Calculated properties

crystal; system; method; remark; Ea,app (from the gas-phase reactant) [eV]
surface reaction SiH₃OC(CH₃)(CHC(CH₃)(O))_ads → acac_ads + SiH₃_ads on Mo(111); acac: acetylacetonate; r2SCAN+rVV10//rev-vdW-DF2; "the same calculation in rev-vdW-DF2 missed its lab check; it probably has a faster way to split; only an estimate, as no saddle converged"; -4.11
reaction Ru(PhEt)(chd)* → Ru(cyclo[C(CHCH3)CHCHCHCHCH])(chd)* + H* on Ru(0001) precovered with 5.0 O per nm²; 1.59 nm² cell, PhEt: ethylbenzene, chd: 1,3-cyclohexadiene; optB88-vdW//rev-vdW-DF2; "the same calculation in rev-vdW-DF2 missed its lab check on clean surfaces' barriers; any barrier to entering the layer is left out"; -1.28